{"formula": "Hf3ZrTa2N6", "sg": "C2", "xc": "r²SCAN", "average distance from Hf to its 6 nearest neighbors [Å]": 2.231, "average distance from Zr to its 6 nearest neighbors [Å]": 2.285}